Computed values

Formula  Symmetry  Case  Method  Remark  Result
InGaMgO4  R3m  under biaxial strain of +0.8% in the (0001) plane  revTPSS  doubtful  hole mass (harmonic mean over directions) 2.863 m_e
InPS3  Immm  -  DFT-PBEsol  -  hole mass (harmonic mean over directions) 0.657 m_e; shear modulus (Hill average) 13.11 GPa; Young's modulus (Hill average) 32.40 GPa; median energy of the optical transitions 4.302 eV; Poisson's ratio (Hill average) 0.236
Pb5Se2I6  C2/m  -  r2SCAN+rVV10  -  hole mass (harmonic mean over directions) 1.508 m_e
Cu2CdSiS2Se2  C2  -  mTASK  -  hole mass (harmonic mean over directions) 0.659 m_e
Pb2CdSn3S6  C2/m  -  r2SCAN-L  -  hole mass (harmonic mean over directions) 0.204 m_e; median energy of the optical transitions 2.818 eV
InGa3Al4N8  P3m1  [0001] axis strained by +2.25%, remaining dimensions unchanged  EV93  -  hole mass (harmonic mean over directions) 0.811 m_e
WMoS3Te  -  free-standing 2D crystal, ε_biax = +0.8% in plane  GLLB-SC  -  hole mass (harmonic mean over directions) 2.374 m_e
PbTiP2O8  C2/m  -  r2SCAN+rVV10  doubtful  hole mass (harmonic mean over directions) 2.184 m_e
C10H12As2O8S2  P-1  -  HISS  doubtful  hole mass (harmonic mean over directions) 1.698 m_e
Ag3AlGa2S6  P31c  +0.8% uniaxial deformation along [11-20]  DFT-PBEsol  doubtful  hole mass (harmonic mean over directions) 0.578 m_e
C4Br4S3  P-1  -  HSE06+D3  doubtful  hole mass (harmonic mean over directions) 3.398 m_e
ScGe2SbTe5  P3m1  P = 2 GPa  r2SCAN+rVV10  doubtful: the gap is so narrow that the bands may be inverted  hole mass (harmonic mean over directions) 0.061 m_e
MgCd2Te3  Cc  [010] axis strained by +1%, remaining dimensions unchanged  DFT (LDA)  -  hole mass (harmonic mean over directions) 0.228 m_e
A-type yttrium oxide  P-3m1  -1.2% uniaxial deformation along [1-100]  mBJ  -  hole mass (harmonic mean over directions) 1.186 m_e
scheelite-type lutetium orthovanadate  -  +1.5% [001]/[100] shear strain  DFT-r2SCAN  -  hole mass (harmonic mean over directions) 2.111 m_e; energy relative to the unstrained cell 0.499 meV/atom; shear stress 0.957 GPa
high-pressure clinoenstatite (magnesium metasilicate)  -  +5.4% [001]/[010] shear strain  DFT-PBEsol  doubtful  hole mass (harmonic mean over directions) 2.582 m_e
KBaP  F-43m  under biaxial strain of +1.2% in the (110) plane  DFT-r2SCAN  doubtful  hole mass (harmonic mean over directions) 1.402 m_e
silver(III) oxide  Fdd2  under biaxial strain of +1% in the (100) plane  DFT-PBEsol  -  hole mass (harmonic mean over directions) 2.858 m_e; energy relative to the unstrained cell 1.014 meV/atom; mean in-plane stress, positive in tension 1.602 GPa
Mg2CdHgTe4  I-4  +3% biaxial strain in the (001) plane, other dimensions held  DFT-r2SCAN  -  hole mass (harmonic mean over directions) 0.320 m_e; energy relative to the unstrained cell 14.70 meV/atom; mean in-plane stress, positive in tension 2.186 GPa
hafnium germanate  Pmmn  lattice fixed to that of HfTiO4  DFT-PBEsol  doubtful  hole mass (harmonic mean over directions) 2.277 m_e
hafnium oxide  Pmn21  +1.12% [100]/[010] shear strain  DFT-r2SCAN  doubtful  hole mass (harmonic mean over directions) 3.202 m_e
Ga3Al2P4Sb  Imm2  under biaxial strain of +3% in the (001) plane  DFT-r2SCAN  -  hole mass (harmonic mean over directions) 0.267 m_e; energy relative to the unstrained cell 15.14 meV/atom; mean in-plane stress, positive in tension 3.586 GPa
BaNaSeF  P4/nmm  -  DFT-r2SCAN  doubtful  hole mass (harmonic mean over directions) 1.040 m_e
GeSSe  I212121  -  DFT (LDA)  doubtful  hole mass (harmonic mean over directions) 1.221 m_e